When rhombohedral In7Te10 (R32, No. 155) (at a pressure of 1.5 GPa) is calculated with PBEsol, the conduction-band effective mass is 0.10 m₀.
We ran PBEsol on AgCuAl2S4 (I-42m) and found that its conduction-band effective mass is 0.21 m₀.
When KTlO (C2/m) is calculated with r²SCAN, the conduction-band effective mass is 0.41 m₀.
When rhombohedral Li2AgAsI6 (R-3, No. 148) is calculated with PBEsol, the conduction-band effective mass is 0.44 m₀.
When tetragonal MgCd2ZnS4 (P-42m, No. 111) is calculated with GAM, the conduction-band effective mass is 0.21 m₀.
When rhombohedral K2MnGeF6 (R-3, No. 148) is calculated with MS-B86bl, the conduction-band effective mass is 0.89 m₀.
We ran HSE06+D3(BJ) on orthorhombic SnO (Pmn2_1, No. 31) ([001]–[010] shear strain: +1.8%) (remark: doubtful: the differences between the cells may be largely numerical noise or rounding) and found that its conduction-band effective mass is 0.34 m₀.
We ran PBEsol on a sheet of Hf2S3Se and found that its conduction-band effective mass is 0.36 m₀.
We ran GAM on tetragonal Na2H4InO4Cl (P4/nmm, No. 129) and found that its conduction-band effective mass is 0.48 m₀.
We ran r²SCAN on monoclinic CaSnSb2O8 (C2/m, No. 12) and found that its conduction-band effective mass is 0.26 m₀.
When tetragonal Li2AlH5 (P4/mmm, No. 123) is calculated with optB88-vdW, the conduction-band effective mass is 0.63 m₀.
We ran HSE12 on monoclinic ScO2 (C2/m, No. 12) ((001) in-plane biaxial strain of -2.4%) and found that its conduction-band effective mass is 1.42 m₀.
When monoclinic C14H8O2 (P2_1/c, No. 14) is calculated with r²SCAN (remark: doubtful), the conduction-band effective mass is 2.59 m₀.
When monoclinic SiBr4 (C2/c, No. 15) is calculated with rev-vdW-DF2, the conduction-band effective mass is 0.62 m₀.
When C14H10Br2 (P21/c) is calculated with HSE06+D3, the conduction-band effective mass is 2.50 m₀.
When trigonal CaAt2 (P-3m1, No. 164) (+3% (0001) biaxial strain, out-of-plane dimension fixed) is calculated with MS1, the conduction-band effective mass is 0.24 m₀.
When trigonal S (P3_221, No. 154) is calculated with TASK, the conduction-band effective mass is 0.93 m₀.
When stibnite Sb2S3 (Pnma) is calculated with TM, the conduction-band effective mass is 0.40 m₀.
When tetragonal Pb2KCuS2F2 (P-4m2, No. 115) is calculated with PBEsol (remark: doubtful), the conduction-band effective mass is 0.54 m₀.
When monoclinic Sc4As2Se3 (C2/m, No. 12) is calculated with r²SCAN, the conduction-band effective mass is 0.52 m₀.
When monoclinic Cs2Cu2Cd2Se3S (Cm, No. 8) is calculated with PBEsol, the conduction-band effective mass is 0.28 m₀.
We ran PBEsol on α-cristobalite GeO2 (P4_12_12, No. 92) and found that its conduction-band effective mass is 0.45 m₀.
We ran MS2 on orthorhombic Cs2AuAs (Cmcm, No. 63) and found that its conduction-band effective mass is 0.45 m₀.
When hexagonal MgCdZnSe3 (P6_3mc, No. 186) is calculated with TASK, the conduction-band effective mass is 0.19 m₀.
We ran SG4 on rhombohedral Ba3ZnO4 (R-3c, No. 167) and found that its conduction-band effective mass is 0.98 m₀.
When scheelite-type CaSeO4 (with the lattice vectors of CaMoO4) is calculated with PBEsol, the conduction-band effective mass is 0.53 m₀.
We ran r²SCAN on La3Y2AlO9 (P3m1) and found that its conduction-band effective mass is 0.87 m₀.
We ran rev-vdW-DF2 on nitronium nitrate (N2O5) (at a pressure of 0.5 GPa) and found that its conduction-band effective mass is 7.74 m₀.
We ran r2SCAN+SOC on GeI3F (Pnma) (at 4.5 GPa) and found that its conduction-band effective mass is 0.63 m₀.
We ran r2SCAN+D4 on HgO (P3221) (+0.75% biaxial strain in the (10-10) plane) and found that its conduction-band effective mass is 1.65 m₀.
When triclinic C10H8N2S (P-1, No. 2) (at a pressure of 4.5 GPa) is calculated with r2SCAN+D3(BJ)-ATM, the conduction-band effective mass is 2.33 m₀.
When ZrO2 (Pca21) (+4.5% shear strain between [010] and [100]) is calculated with HSE06, the conduction-band effective mass is 1.80 m₀.